Na15CuSi16O16N16 (P1, no. 1) was studied in DFT (r2SCAN), where its energy above the lowest-energy combination of other phases equals 26 meV/atom. Within r2SCAN+rVV10, Li6Mg5Ni14Cu4Bi16 (R-3m, no. 166) is found to have an energy above the lowest-energy combination of other phases of 88 meV/atom and an electronic density of states at the Fermi level N(EF) of 0.37 per eV per atom. Te6S3O20 (Pm, no. 6) was studied in r2SCAN+D4, where its energy above the lowest-energy combination of other phases equals 30 meV/atom. Within r2SCAN+rVV10, Be2GeSiAs4 (Pc, no. 7) is found to have an energy above the lowest-energy combination of other phases of 6 meV/atom.